DFT results

Formula, Symmetry, Case, Functional, Remark, Result
(001) ScTiCN surface, P4/nmm, slab: large, r²SCAN, -, H adsorption energy (r2SCAN) -0.06 eV
(10-10) NiAs-type PtPb surface, -, -, r²SCAN, -, H adsorption energy (r2SCAN) -0.48 eV
D022 TaAl3, I4/mmm, "(112) surface, slab: large", r²SCAN, -, H adsorption energy (r2SCAN) -0.67 eV
(0001) MS2-LiB surface, -, slab: large, r²SCAN, -, H adsorption energy (r2SCAN) 0.16 eV; r²SCAN adsorption energy of CH3 0.89 eV; r2SCAN adsorption energy of H relative to that of CH3 -0.73 eV
(001) Ti8CN2 surface, C2/m, -, r²SCAN, -, H adsorption energy (r2SCAN) -1.48 eV
NiCu2Zn2, I4/mmm, "(105) surface, slab: large", r²SCAN, -, H adsorption energy (r2SCAN) -0.58 eV; r²SCAN adsorption energy of CH3 0.68 eV; r2SCAN adsorption energy of H relative to that of CH3 -1.26 eV
(100) Pd4AgHg3 surface, P4/mmm, slab: large, r²SCAN, -, H adsorption energy (r2SCAN) -0.13 eV; S adsorption energy (r2SCAN) -0.98 eV; r2SCAN-calculated ΔΔE_ads(H − S) 0.85 eV
TaB, I41/amd, slab: large, r²SCAN, −0.29 eV on another face, H adsorption energy (r2SCAN) -0.52 eV
(0001) HfPt6Ag surface, R-3m, slab: large, r²SCAN, -, H adsorption energy (r2SCAN) -0.58 eV; r²SCAN adsorption energy of OH 0.47 eV; r2SCAN adsorption energy of H relative to that of OH -1.05 eV
CaLaNi4Si4, Cmmm, "(131) surface, slab: large", r²SCAN, -, H adsorption energy (r2SCAN) -0.50 eV; N adsorption energy (r2SCAN) -1.09 eV; r2SCAN-calculated ΔΔE_ads(H − N) 0.58 eV
Co3GeAs2, P-62m, (10-11) surface, r²SCAN, -, H adsorption energy (r2SCAN) -0.01 eV
LuNi3Cu2, R3m, slab: large, r²SCAN, -, H adsorption energy (r2SCAN) -0.88 eV
rock-salt MnN, Fm-3m, "(100) surface, slab: large", r²SCAN, -, H adsorption energy (r2SCAN) -0.24 eV; S adsorption energy (r2SCAN) 0.44 eV; r2SCAN-calculated ΔΔE_ads(H − S) -0.68 eV
(001) Mn3FeCo4As2 surface, I4/mmm, slab: large, r²SCAN, -, H adsorption energy (r2SCAN) 0.43 eV; r²SCAN adsorption energy of CO -0.76 eV; r2SCAN adsorption energy of H relative to that of CO 1.19 eV
(100) MnInCr4Se8 surface, F-43m, -, r²SCAN, -, H adsorption energy (r2SCAN) 0.33 eV; r²SCAN adsorption energy of OH -0.41 eV; r2SCAN adsorption energy of H relative to that of OH 0.74 eV
(0001) Zr3C2O2 surface, R-3m, slab: large, r²SCAN, -, H adsorption energy (r2SCAN) 0.19 eV